Computed values

In5Mg (Cmmm) / DFT-r2SCAN / hyperbolic bandwidth 0.00 eV / ⟨ε_2^inter⟩ (800–2500 nm) 92
Rh2VIn (P4/mmm) / DFT-r2SCAN (remark: metallic, and in good metals electrons carry most of the heat) / ratio of bulk to shear moduli (K/G) 2.44 / P-wave velocity V_P 5.41 km s⁻¹ / transverse sound velocity 2.78 km s⁻¹ / v_m 3.12 km s⁻¹ / characteristic Debye temperature Θ 376 K / lower limit of lattice thermal conductivity 1.0 W/(m K)
Ba3VB3O9 (R-3) / r2SCAN+U / m_e* (DOS) 8.2 m0 / effective density of states for electrons at room temperature 5.9e+20 per cm³ / energy distance to the next-lowest conduction band with the same spin orientation 0.09 eV / separation between the spin-up and spin-down conduction band minima 1.26 eV / m_h* 45 m0 / hole DOS effective mass 16 m0
USnN (P4/nmm) / DFT-r2SCAN / number of 5p electrons per tin atom in filled states 2.5 / E_F-referenced center of mass of the occupied Sn 5p partial DOS -2.43 eV / number of 2p electrons per nitrogen atom in filled states 3.7 / E_F-referenced center of mass of the occupied N 2p partial DOS -4.04 eV
TlC3H2S (P-1) / r2SCAN+SOC / band gap E_g including spin-orbit coupling (r2SCAN) 1.69 eV
C13H15ClO7 (P1) / r2SCAN+rVV10 / m_e* (10° from [1−10]) 1.4 m0 / m_e* (4° from [110]) 3.6 m0
MgNa2TeS4 (Imma) / r2SCAN shifted to the HSE06 gap / refractive index n_a at 589 nm 3.81 / refractive index n along [010] at λ = 589 nm 3.14 / refractive index for 589 nm light polarised parallel to the c-axis 3.45
(NH4)2Cu2P6O18·8H2O (P-1) / r2SCAN+U+rVV10 / E_hull 19 meV atom⁻¹ / ρ_calc 2.37 g/cm³
BiO2 (bismuth dioxide) (I41/amd) / DFT-r2SCAN / L* (CIELAB colour) 34 / color coordinate a* -16 / b* value -15 / CIELAB chroma 22
Sr2TiSi2O8 (P4bm) / DFT-r2SCAN / ρ_calc 3.81 g/cm³
SnAl2Ga3Ba5 (P-6m2) / DFT-r2SCAN / number of 3p electrons per aluminum atom in filled states 2.6 / E_F-referenced center of mass of the occupied Al 3p partial DOS -2.35 eV / number of 5s electrons per tin atom in filled states 1.7 / E_F-referenced center of mass of the occupied Sn 5s partial DOS -6.60 eV / number of 5p electrons per tin atom in filled states 4.3 / E_F-referenced center of mass of the occupied Sn 5p partial DOS -1.23 eV
Pd2CuNa2O6 (C2/m) / DFT-r2SCAN / effective electron mass in the b direction 1.3 m0 / m_e* (17° from [101]) 1.9 m0 / m_e* (12° from [10−1]) 2.9 m0